According to r²SCAN+D3(BJ), BrMoTe4 [P-1, No. 2] has a computed band gap of 0.96 eV.